Calculated properties

* Rh12ZrHfY2 (I4/mmm): PET-OMat-S (machine-learned potential) stiffness matrix element C44 112.6 GPa, Poisson's ratio (Hill) 0.289, polycrystalline longitudinal sound velocity 5.077 km/s, polycrystalline transverse sound velocity 2.764 km/s, θD^el 364.9 K
* CuNi5Ge2 (R-3m): PET-OMat-S (machine-learned potential) (remark: without LO-TO splitting) highest phonon wavenumber at q = 0 (without LO–TO splitting) 246 cm^-1